OFR2 predicts that Ni2CuGa (P4/mmm) (+2.25% shear strain between [110] and [001]) has a density of states within about 0.2 eV of the Fermi level of 0.328 states/eV per atom, an energy relative to the unstrained cell of 2.273 meV/atom and a shear stress of 2.835 GPa.
DFT-PBEsol gives intermetallic Mg4AuAl (I422, No. 97) a density of states within about 0.2 eV of the Fermi level of 0.396 states/eV per atom, a Drude plasma energy (mean over directions) of 6.525 eV, a Drude plasma energy (in the basal plane) of 6.458 eV, a Drude plasma energy (along c) of 6.658 eV, a resistivity times mean free path, ρλ (mean over directions) of 10.72 10⁻¹⁶ Ω m² and a resistivity times mean free path, ρλ (in the basal plane) of 10.77 10⁻¹⁶ Ω m².
DFT-HSE06 predicts that intermetallic ZrAl2Ga (I4/mmm, No. 139) has a density of states within about 0.2 eV of the Fermi level of 0.257 states/eV per atom, a mean Fermi velocity of 8.065 10⁵ m/s, a shear modulus (Hill average) of 88.51 GPa, a Young's modulus (Hill average) of 209.4 GPa, an elastic constant C11 of 198.6 GPa and an elastic constant C12 of 100.8 GPa.
DFT-HSE06 gives intermetallic Zr2FeHg (P4/mmm, No. 123) (remark: doubtful: it relaxed to a cell whose proportions differ from the given one's by over 8%) a density of states within about 0.2 eV of the Fermi level of 0.456 states/eV per atom, a spin polarisation near the Fermi level of -1.15 % and a largest spin moment on one atom of 2.763 μB.
DFT (LDA) gives CsLiHgF6 (cesium lithium mercury fluoride) (P312, No. 149) a density of states within about 0.2 eV of the Fermi level of 1.059 states/eV per atom.
vdW-DF-cx gives VHfS3Se (P3m1) a density of states within about 0.2 eV of the Fermi level of 0.304 states/eV per atom, a spin polarisation near the Fermi level of 60.03 % and a largest spin moment on one atom of 1.079 μB.
mBEEF predicts that TaNiCu2 (P4/mmm) (on the lattice of TaNiAl2) has a density of states within about 0.2 eV of the Fermi level of 0.737 states/eV per atom and a mean Fermi velocity of 3.664 10⁵ m/s.
DFT-r2SCAN predicts that pentacopper silicide (Cu5Si) (R32, No. 155) has a density of states within about 0.2 eV of the Fermi level of 0.273 states/eV per atom.
r2SCAN+D3(BJ)-ATM gives Hf3C2F (P-3m1, No. 164) (using the Hf3C2N cell parameters) a density of states within about 0.2 eV of the Fermi level of 0.282 states/eV per atom.
DFT-r2SCAN gives yttrium dialuminide (YAl2) (P6/mmm, No. 191) ((0001)-plane biaxial strain: -1%) a density of states within about 0.2 eV of the Fermi level of 0.383 states/eV per atom, a mean Fermi velocity of 6.455 10⁵ m/s and a mean in-plane stress, positive in tension of -1.799 GPa.
r2SCAN+SOC gives TaZrCN (P63mc, No. 186) (using the TaNbCN cell parameters) a density of states within about 0.2 eV of the Fermi level of 0.230 states/eV per atom.
optB86b-vdW predicts that intermetallic TiAuAl (P-62m, No. 189) (using the TiIrAl cell parameters) has a density of states within about 0.2 eV of the Fermi level of 0.917 states/eV per atom.
r2SCAN+D3(BJ) gives Ti2SSeTe2 (Pm, No. 6) a density of states within about 0.2 eV of the Fermi level of 0.320 states/eV per atom.
rSCAN gives PbSi3 (P3m1) (on the lattice of SnSi3) a density of states within about 0.2 eV of the Fermi level of 0.147 states/eV per atom.
SCAN gives L12 Pt3Sn ((111)-plane biaxial strain: -0.5%) a density of states within about 0.2 eV of the Fermi level of 0.293 states/eV per atom, a mean Fermi velocity of 3.465 10⁵ m/s, an energy relative to the unstrained cell of 0.818 meV/atom and a mean in-plane stress, positive in tension of -1.565 GPa.
r2SCAN+rVV10 gives intermetallic Ag2In (Fd-3m, No. 227) a density of states within about 0.2 eV of the Fermi level of 0.319 states/eV per atom.